r²SCAN gives an O atom (bonded to 2 In and 1 Ga; 3.56 Å from the defect) at interstitial H (charge +1; as a hydroxyl; nearest metals Ga at 2.6 Å, In at 2.6 Å, Ga at 2.7 Å, In at 2.8 Å and In at 3.0 Å) in amorphous In-Ga-Zn-O (In:Ga:Zn = 2:3:1) (remark: not checked against measurements; a learned potential made the glass; without the cell's charged background, about 0.2 eV higher per unit of positive charge; with the core hole its sign may differ) an initial-state ΔBE(O 1s) vs. the O mean in the defect-free film of 0.37 eV and an initial-state O 1s core-level shift (CLS) from the same atom's binding energy in the pristine structure of 0.13 eV. transition-state theory on HSE06-D3(BJ)//r2SCAN+rVV10 predicts that tetrakis(dimethylamido)hafnium adsorbed on a full inhibitor layer of methanethiol (bound by MeSH + OH* → CH3S* + H2O; 3.3 per nm²) on non-crystalline HfO₂ with 6.7 surface OH groups per square nanometer (simulation cell cross-section 1.19 nm²) (remark: not checked against measurements; one patch of a glass that a learned potential made; with estimated vibrations) has a log10 of the first-order rate constant for molecular desorption in s⁻¹ at 150 °C of 11.7.